r2SCAN+U predicts that the (001) surface of CrNbO4 in C2/m (ending in 2 O over Cr, from the bulk band edges) has an electron affinity of 3.57 eV.

r2SCAN gives cubic ordered In0.75Al0.25P(110) in P-43m, #215 (terminated by InAlP2 over P, from the bulk band edges) an electron affinity of 3.94 eV.

r2SCAN predicts that rhombohedral Sr14Al8Ge3(0001) in R-3, #148 (terminated by a half layer of Sr over Al, from the bulk band edges) has an electron affinity of 2.49 eV.

r2SCAN predicts that monoclinic Ba2Ag(PO4)2(001) in C2/m, #12 (terminated by O over O and Ba, from the bulk band edges) has an electron affinity of 4.67 eV.

HSE06 gives brownmillerite-type Ca2FeGaO5(100) (terminated by 2 O over O, from the bulk band edges) an electron affinity of 2.90 eV.

r2SCAN gives cubic Zr3SnO8(211) in P-43m, #215 (terminated by a half layer of O over O, ZrSnO (out of ZrSnO2) and 2 Zr, from the bulk band edges) an electron affinity of 3.34 eV.

HSE06 predicts that orthorhombic Rb2S5(001) in P212121, #19 (terminated by S over RbS, from the bulk band edges) has an electron affinity of 2.43 eV.

r2SCAN gives orthorhombic BaO3(011) in Aea2, #41 (terminated by a half layer of Ba over a half layer of O and O, from the bulk band edges) an electron affinity of 0.60 eV.

r2SCAN+rVV10 gives monoclinic GaTe(20-1) (terminated by Te over Te and Te, from the bulk band edges) an electron affinity of 3.62 eV.

HSE06 gives rhombohedral TlPrTe2(10-110) in R-3m, #166 (terminated by Te over TlPr, from the bulk band edges) (remark: 4f levels left out) an electron affinity of 3.40 eV.

HSE06 gives ramsdellite TiO2(101) in Pnma, #62 (terminated by O over TiO, from the bulk band edges) an electron affinity of 4.60 eV. In the lab, TiO2 (rutile, P42/mnm) shows an electron affinity of 4 eV.

HSE06 gives the (10-11) surface of SrCd2Sb2 in P-3m1 (ending in Cd over Sb, from the bulk band edges) an electron affinity of 3.29 eV.

r2SCAN+rVV10 gives orthorhombic ScInTe3(010) in Cmc21, #36 (terminated by Te over Te and In, from the bulk band edges) an electron affinity of 4.61 eV.

r2SCAN gives tetragonal Ba2ZnF6(101) in I4/mmm, #139 (terminated by a half layer of F over Ba, from the bulk band edges) an electron affinity of 1.37 eV.

HSE06 predicts that monoclinic ordered CuGa0.5Al0.5SeS(001) in C2, #5 (terminated by CuAlS2 over CuGaSe2, from the bulk band edges) has an electron affinity of 3.88 eV.

HSE06 gives the (101) surface of MgVO3 in Cmcm (ending in MgVO3 over MgVO3, from the bulk band edges) an electron affinity of 1.93 eV.

HSE06 predicts that monoclinic GdB3O6(11-1) in C2/c, #15 (terminated by B (out of BO) over a half layer of O, B, O (out of BO) and O, from the bulk band edges) has an electron affinity of 0.80 eV.

r2SCAN+rVV10 predicts that tetragonal Ag2BeSiTe4(001) in I-4, #82 (terminated by a half layer of AgBe over 2 Te, from the bulk band edges) has an electron affinity of 4.21 eV.

r2SCAN+rVV10 gives tetragonal Zn3BeTe4(110) in I-42m, #121 (terminated by Te over 2 Zn, from the bulk band edges) an electron affinity of 3.07 eV.

HSE06 predicts that the (100) surface of SrLaO2(O2) in Cm (ending in O over O, O and La, from the bulk band edges) has an electron affinity of 5.48 eV.

r2SCAN predicts that the (001) surface of Si2BAs in I-42d (ending in half a plane of BAs over 2 Si, from the bulk band edges) has an electron affinity of 4.79 eV.

HSE06 gives monoclinic ScSe2(001) in C2/m, #12 (terminated by Se over ScSe, from the bulk band edges) an electron affinity of 4.47 eV.

r2SCAN predicts that monoclinic Cu3GaAl2Se6(001) in C2, #5 (terminated by CuGaSe2 over CuAlSe2 and CuGaSe2, from the bulk band edges) has an electron affinity of 4.04 eV.

r2SCAN gives the (110) surface of Mg2PdO4 in Cmmm (ending in half a plane of Mg over 2 O, from the bulk band edges) an electron affinity of 1.64 eV.

r2SCAN gives tetragonal BeP2(111) in P41212, #92 (terminated by BeP2 over 3 P, from the bulk band edges) an electron affinity of 4.30 eV.

r2SCAN+rVV10 predicts that orthorhombic Ag2GeTe2Se(110) in Cmc21, #36 (terminated by GeTeSe over Ag, from the bulk band edges) has an electron affinity of 5.00 eV.

HSE06 gives the (001) surface of Ba5Hf4S13 in I4/mmm (ending in S over Ba, from the bulk band edges) an electron affinity of 3.20 eV.

HSE06 predicts that orthorhombic LiLa2HO3(101) in Immm, #71 (terminated by a half layer of LiO over O, from the bulk band edges) has an electron affinity of 2.00 eV.

r2SCAN gives trigonal BaBi2O6(0001) in P-31m, #162 (terminated by a half layer of Ba over 3 O, from the bulk band edges) an electron affinity of 3.40 eV.

r2SCAN+rVV10 predicts that orthorhombic Ba2BiAlS5(011) in Pnma, #62 (terminated by BaS over BiS2, from the bulk band edges) has an electron affinity of 2.30 eV.

r2SCAN gives the (001) surface of Ag2F5 in P-1 (ending in F over F and F, from the bulk band edges) an electron affinity of 8.64 eV.

HSE06 predicts that monoclinic AgRh(SO4)2(001) in C2/m, #12 (terminated by a half layer of Ag over O, from the bulk band edges) has an electron affinity of 3.49 eV.